## Mg2 S1 Se5 Zn4 (P3m1)
r2SCAN+D3(BJ) results
ΔE_f: -1.05 eV atom⁻¹

## Al3 Ba1 Pt2 Sr1 (Cm)
rev-vdW-DF2 results
remark: doubtful: it includes the strain energy of another functional's geometry
ΔE_f: -0.79 eV atom⁻¹

## F3 Ga1 Rb1 (P-1)
r2SCAN results
ΔE_f: -2.80 eV atom⁻¹

## Zr2ZnAl (Amm2)
HSE06 results
remark: doubtful: it includes the strain energy of another functional's geometry
ΔE_f: -0.38 eV atom⁻¹

## BaCa3Se4 (Imma)
PET-OMat-S (machine-learned potential) results
ΔE_f: -1.96 eV atom⁻¹

## Bi3 Ga5 In1 Sb3 (Pmm2)
PBEsol results
ΔE_f: -0.02 eV atom⁻¹

## Sc2 Si1 Zn3 (Fmmm)
vdW-DF-C09 results
ΔE_f: -0.57 eV atom⁻¹

## Ge1 Mg2 O4 (Pnma)
OFR2 results
remark: doubtful: it includes the strain energy of another functional's geometry
ΔE_f: -2.39 eV atom⁻¹